DFT-r2SCAN gives Cu3ScAl2O6 (copper scandium aluminum oxide) in C2/m a mean distance from Al to its 6 nearest neighbours of 1.920 Å and a mean distance from Sc to its 6 nearest neighbours of 2.100 Å.

DFT-r2SCAN predicts that Cu3Sc2AlO6 (copper scandium aluminum oxide) in C2/m has a mean distance from Al to its 6 nearest neighbours of 1.925 Å and a mean distance from Sc to its 6 nearest neighbours of 2.117 Å.

DFT-r2SCAN gives AlSbO4 in P2/c a mean distance from Al to its 6 nearest neighbours of 1.910 Å.

DFT-r2SCAN gives GaAlIn2As4 (gallium aluminum indium arsenide) in P2/m a mean distance from Al to its 6 nearest neighbours of 2.686 Å and a mean distance from In to its 6 nearest neighbours of 2.818 Å.

DFT-HSE06 predicts that Cu3YAl2O6 (copper yttrium aluminum oxide) in C2/m has a mean distance from Al to its 6 nearest neighbours of 1.943 Å and a mean distance from Y to its 6 nearest neighbours of 2.233 Å.